Calculated properties

With PBEsol, we obtain for a Sb-for-Sn substitution in MgSnF6 (R-3) (1 out of 4) (remark: doubtful: differences from other cells or methods may come from unequal k-meshes, smearings or other settings) a largest single-site spin moment (m_max) of 0.229 Bohr magnetons. Calculations on NiTe2V2O10 (P-1) with PBEsol yield a largest single-site spin moment (m_max) of 1.451 Bohr magnetons. Calculations on the (001) surface of Al2V2O7 (C2/c) (film 9.7 angstroms in thickness) with r2SCAN yield a largest single-site spin moment (m_max) of 0.924 Bohr magnetons. Calculations on scheelite TmVO4 with PBEsol yield a largest single-site spin moment (m_max) of 1.846 Bohr magnetons. With HSE06, we obtain for Ag2FeSnSe2S2 (Pc) (remark: not the ground state) a largest single-site spin moment (m_max) of 3.449 Bohr magnetons. With r2SCAN, we obtain for CsVS2O8 (P-3) a largest single-site spin moment (m_max) of 1.674 Bohr magnetons. With PBEsol+U, we obtain for TiVO4 (Pca21) a largest single-site spin moment (m_max) of 1.014 Bohr magnetons. Calculations on a (010)-oriented film of AgCo2NiF8 (thickness ≈ 10 Å, indices referred to the ordered cell) with HISS (remark: not the ground state) yield a largest single-site spin moment (m_max) of 3.358 Bohr magnetons. With r²SCAN+rVV10, we obtain for FeBi2F8 (C2/m) a largest single-site spin moment (m_max) of 3.523 Bohr magnetons. With r2SCAN, we obtain for the (10-10) surface of Li3CeSb2 (P-3m1) (film 7.9 angstroms in thickness) a largest single-site spin moment (m_max) of 1.045 Bohr magnetons. Calculations on CrAlF6 (R-3) with r²SCAN+rVV10 yield a largest single-site spin moment (m_max) of 2.548 Bohr magnetons. Calculations on a (001)-oriented film of Pt3AgCu8 (~13 Å thick ({111} of the parent cubic lattice), outermost Cu replaced by Co) with PBEsol yield a largest single-site spin moment (m_max) of 1.929 Bohr magnetons.